Simulation summary

Crystal; Space group; System; Functional; Calculated smallest direct gap [eV]; measured
zinc-blende ZnS; F-43m; +1.6% biaxial strain in the (001) plane; DFT-LDA; 1.975; unstrained ZnS (zincblende, F-43m): band gap 3.7 eV (300 K)